a-SiO2 with a surface OH coverage of 4.1 per nm², reaction O-H* + Hf(MeCp)2Me(OMe) → O-Hf(MeCp)2Me* + MeOH (Hf(MeCp)2Me(OMe) = methoxo(methyl)bis(methylcyclopentadienyl)hafnium), A = 1.45 nm², P = 10 Pa by transition-state theory on HSE06-D3(BJ)//r²SCAN+rVV10 (remark: r2SCAN+rVV10 missed its lab check on sticking probabilities; one patch of a glass that a learned potential made; the reference surface relaxed to a lower form; the slab has a lower form) => log10 of the site-normalized net reaction rate in s⁻¹ at 150 °C, with competing channels neglected 1.7, log10 of the site-normalized net reaction rate in s⁻¹ at 250 °C, with competing channels neglected 2.9, log10 of the site-normalized net reaction rate in s⁻¹ at 350 °C, with competing channels neglected 1.9, log10 of the site-normalized net reaction rate in s⁻¹ at 450 °C, with competing channels neglected 1.0